Crystal  Symmetry  System  Functional  Result
Hf5TaN6  C2/m  compare: mixture  RPBE against the same mixture relaxed again  RPBE formation energy with respect to the mixture of competing phases 71 meV per atom
MnFeGaO4  Imma  -  r2SCAN+U  K0 186 GPa
L21 Pd2ZrIn  -  -  r2SCAN  total magnetic moment per atom 0.00 μB per atom
Ba3SnN  P63/mmc  -  r2SCAN  total magnetic moment per atom 0.17 μB per atom